DFT results

InAlSi₂O₆ in P312, #149 was studied in mBJ, where its computed band gap equals 2.3 eV.

Within r²SCAN-L, delta-Al3Ni2 in P-3m1 (+4.5% shear strain between [1-100] and [11-20]) is found to have a computed band gap of 0.0 eV.

NiCoSi₂ in Pmc2₁, #26 ((001) plane strained biaxially by +1%) was studied in WC, where its computed band gap equals 0.0 eV.

AgCo₂S₄ in Fd3̄m, #227 (under 2.5 GPa) was studied in MS1, where its computed band gap equals 0.0 eV.

Within HSE06, Pd₅Co₃ in P4/mmm, #123 is found to have a computed band gap of 0.0 eV.

Within r²SCANh, Ti₂Ba₃O₇ in Imm2, #44 ((010) plane strained biaxially by -3%) is found to have a computed band gap of 3.2 eV.

C₁₄H₁₆N₂S₆ in P1̄, #2 (under 4 GPa) was studied in r²SCAN+D3(BJ), where its computed band gap equals 1.1 eV.

Within GW (G0W0@HSE06), Sc₂Si₄O₁₁ in P1̄, #2 (uniaxial strain ε = -1.6% along [100]) is found to have a computed band gap of 7.7 eV.

Y2CoPdC in P4/mmm (-1% biaxial strain in the (001) plane) was studied in HSE06, where its computed band gap equals 0.0 eV.

Within r2SCAN, FeCo5Al4 in P4/mmm (at 20 GPa) is found to have a computed band gap of 0.0 eV.

Cd₃BeS₂Te₂ in R3m, #160 was studied in HSE06, where its computed band gap equals 1.0 eV.

Within r²SCANh, AlIn₅P₅As in P3m1, #156 is found to have a computed band gap of 1.4 eV.

Within PBEsol, Al₂Cu₂PtCoZr₂ in P4̄m2, #115 is found to have a computed band gap of 0.0 eV.

Within rSCAN, Ta3Al4 in Immm is found to have a computed band gap of 0.0 eV.

Within r2SCAN, SnCdCu₂SeTe₃ in P1, #1 (remark: doubtful: the gap is so narrow that the bands may be crossed or inverted) is found to have a computed band gap of 0.0 eV.

Within r2SCAN, Al8N2P4SbAs in Amm2 (-2.25% uniaxial strain along [001]) is found to have a computed band gap of 0.0 eV.

Within PBE0, HgLi₂SiS₂Se₂ in C2, #5 is found to have a computed band gap of 3.8 eV.

Sn₂HfSe₆ in R3̄, #148 ((0001) plane strained biaxially by +2%) was studied in HSE06+D3, where its computed band gap equals 0.8 eV.

Within r2SCAN, CuSr in I4/mmm, #139 is found to have a computed band gap of 0.0 eV.

As measured, unstrained TiSi (Pnma) has a band gap of 0 eV (metallic, no gap). Within r2SCAN, TiSi in P213 (on the lattice of MnSi) is found to have a computed band gap of 0.0 eV.

SrCaNi8Sn4 in I422 was studied in N12-SX, where its computed band gap equals 0.0 eV.

LaYSbBi in R3m (+2% uniaxial strain along [11-20], other dimensions held) was studied in HISS+SOC, where its computed band gap equals 0.0 eV.

C₃HClS₃ in P2₁/c, #14 was studied in DD-r²SCANH, where its computed band gap equals 4.0 eV.

Within HSE06, Ba3CaW2O6F8 in P1 is found to have a computed band gap of 5.4 eV.